Simulation summary

Calculations on a neutral copper antisite on the aluminum site (CuAl) (site 3 of 3) in La$_2$AgCu$_3$Al$_4$ (P-4m2, No. 115) (30-atom supercell) with WC yield an electronic DOS in a window of about ±0.4 eV centered on the Fermi energy of 0.647 states/eV per atom.

Calculations on Zn substituting for B in LiBaBO3 (P21/c) (12.5% Zn) with HSE06 yield a unit-cell edge length a of 6.576 Å, a unit-cell edge length b of 7.176 Å, a lattice parameter c of 7.496 Å, a ⟨d⟩ from the doped site to its 3 NNs of 1.794 Å and a volume change per atom of 2.780 %.

With r2SCAN, we obtain for V$_3$Rh$_7$(110) surface (C2/m, No. 12) (14.5-Å-thick slab) a mean nearest-neighbour distance of 2.500 Å, a film thickness t from the outermost nuclear positions of 13.62 Å and a separation of the closest pair of atoms of 2.345 Å.

With HSE06, we obtain for 1T-HfTe$_2$ (P-3m1, No. 164) an electronic DOS in a window of about ±0.4 eV centered on the Fermi energy of 0.137 states/eV per atom.

Calculations on Rh$_3$CuZn$_2$(010) surface (Cmmm, No. 65) (18.9-Å-thick slab) with HSE06 yield a work function φ of 4.86 eV.

With r2SCAN, we obtain for fcc RuH(110) surface (7.0-Å-thick slab) a work function φ of 4.31 eV.

Calculations on a neutral palladium monovacancy (VPd) (site 1 of 5) in CrPd$_{14}$Te (P4/mmm, No. 123) (32-atom supercell) with PBEsol+DMFT yield a largest screened d-shell local moment in the paramagnetic phase of 4.403 μ_B and a largest instantaneous d-shell magnetic moment of 4.480 μ_B.

Calculations on Hf$_3$ZnGa$_3$ (C2/m, No. 12) with r2SCAN yield an electronic DOS in a window of about ±0.4 eV centered on the Fermi energy of 0.451 states/eV per atom.

Calculations on germanium at the silicon position (GeSi) (8-fold site) in Ru$_5$Si$_3$ (Pbam, No. 55) (1 of 12 replaced) with PBEsol yield an electronic DOS in a window of about ±0.4 eV centered on the Fermi energy of 0.789 states/eV per atom.

Calculations on a (010) surface slab of Mn$_2$Ag$_2$AlS$_6$ (thickness ≈ 10 Å, indices referred to the ordered cell) with PBEsol+DMFT yield a theoretical energy band gap of 0.00 eV.

With SG4, we obtain for a neutral nitrogen interstitial (N$_\text{i}$) in La$_2$PtGa (P2$_1$/m, No. 11) (32-atom simulation cell, with respect to the elemental phases) (remark: doubtful: it includes the strain energy of another functional's geometry) a defect formation enthalpy ΔH$_f$ of -1.52 eV.

With r2SCAN, we obtain for Sn substituting for Al in Y3AlC3 (Pmma) (1 in 4) an energy of substitution of -0.18 eV.

Calculations on a neutral zirconium monovacancy (VZr) in BaZrP$_2$ (R-3m, No. 166) (28-atom supercell) with r2SCAN yield an average outward breathing displacement of the defect's nearest neighbours of 0.141 Å and a maximum host-atom displacement of 0.184 Å.

With r²SCAN+SOC, we obtain for MgLa$_2$YO (P4/mmm, No. 123) an electronic DOS in a window of about ±0.4 eV centered on the Fermi energy of 0.809 states/eV per atom.

Calculations on RaCa$_2$Sb$_2$(11-20) surface (P-3m1, No. 164) (10.3-Å-thick slab) with HSE06 yield a mean nearest-neighbour distance of 3.199 Å, a film thickness t from the outermost nuclear positions of 7.744 Å and a separation of the closest pair of atoms of 3.086 Å.

Experimentally, ZnO (phase not stated) has a band gap of 3.37 eV (intrinsic ZnO). Calculations on ZnO (P3m1, No. 156) with mBEEF yield a theoretical largest E$_g$ near the Fermi energy of 1.421 eV and a theoretical HOMO-LUMO gap of 1.421 eV.

With LDA, we obtain for Sc$_2$ZrO(10-10) surface (P6$_3$/mmc, No. 194) (10.9-Å-thick slab) a work function φ of 3.12 eV.

With PBEsol, we obtain for Y$_2$Rh$_3$Si(10-10) surface (P6$_3$/mmc, No. 194) (9.5-Å-thick slab) a surface energy of 1.86 J m-2.

Calculations on Ba8Cu3Au3Zn2 (Fmm2) with AM05 (remark: doubtful: it includes the strain energy of another functional's geometry) yield a formation energy referenced to the Pmm2 phases of Ba$_4$Au$_3$Zn and Ba$_4$Cu$_3$Zn of -6.201 meV/atom.

Calculations on CrCo$_5$As (P4/mmm, No. 123) with PBEsol yield an electronic DOS in a window of about ±0.4 eV centered on the Fermi energy of 1.039 states/eV per atom, a spin polarisation in the vicinity of the Fermi level of -18.88 % and a largest atomic spin magnetic moment of 0.704 μ_B.

With optB88-vdW, we obtain for a neutral gold monovacancy (VAu) (site 4 of 5) in Au$_5$GaSn$_4$ (P1, No. 1) (30-atom simulation cell, with respect to the elemental phases) (remark: doubtful: it includes the strain energy of another functional's geometry) a defect formation enthalpy ΔH$_f$ of 0.34 eV.

Calculations on Rh3Cu (I4/mmm) with PET-OMat-S (machine-learned potential) (remark: without LO-TO splitting) yield a highest phonon wavenumber at q = 0 (without LO–TO splitting) of 220 1/cm.

Calculations on Sc$_2$Cr$_2$CSi$_2$(100) surface (C2/m, No. 12) (4.2-Å-thick slab) with vdW-DF-cx yield a theoretical energy band gap of 0.00 eV.

With r²SCAN+SOC, we obtain for RbWCl$_6$(11-20) surface (R-3m, No. 166) (9.5-Å-thick slab) (remark: doubtful: it includes the strain energy of another functional's geometry) a surface energy of 0.05 J m-2.

With SevenNet-0 (machine-learned potential), we obtain for Pd$_3$Sn$_4$(10-11) surface (R-3m, No. 166) (3.7-Å-thick slab) a surface energy of 0.45 J m-2.

With HSE06+D3(BJ), we obtain for a neutral native sulfur interstitial (S$_\text{i}$) in Sb$_2$STe$_2$ (Cm, No. 8) (30-atom simulation cell, with respect to the elemental phases) (remark: doubtful: it includes the strain energy of another functional's geometry) a defect formation enthalpy ΔH$_f$ of 0.61 eV.

With r2SCAN, we obtain for a neutral phosphorus monovacancy (VP) in In$_3$PAs$_2$ (P6$_3$mc, No. 186) (36-atom supercell) an average outward breathing displacement of the defect's nearest neighbours of -0.267 Å and a maximum host-atom displacement of 0.604 Å.

Calculations on Zr$_2$N(110) surface (I4$_1$/amd, No. 141) (7.9-Å-thick slab) with PET-OMat-S (machine-learned potential) yield a surface energy of 2.06 J m-2.

Calculations on Ti$_2$CrZn(110) surface (P4/mmm, No. 123) (8.7-Å-thick slab) with PBEsol yield a work function φ of 4.51 eV.

With r²SCAN+SOC, we obtain for RhCu$_4$Ag$_4$ (I4/mmm, No. 139) (remark: doubtful: it includes the strain energy of another functional's geometry) a formation energy from the elements of 0.15 eV/atom.

Calculations on potassium at the tantalum position (KTa) in theta-TaN (P-6m2, No. 187) (1 of 18 replaced) with HSE06 yield an electronic DOS in a window of about ±0.4 eV centered on the Fermi energy of 0.204 states/eV per atom.

With LDA, we obtain for ScV$_2$(101) surface (I4/mmm, No. 139) (9.0-Å-thick slab) (remark: doubtful: it includes the strain energy of another functional's geometry) a surface energy of 2.03 J m-2.